Simulation summary

With PET-MAD-S 1.6 (machine-learned potential), we obtain for a neutral B-site vacancy in cubic ThB6 (space group Pm-3m) (B-rich limit, 28-atom supercell) an energy of formation of 2.0 eV.
With rev-vdW-DF2, we obtain for 2H-MoTe2 (space group P63/mmc) (remark: doubtful) a hole effective mass (harmonic mean over directions) of 1.349 mₑ.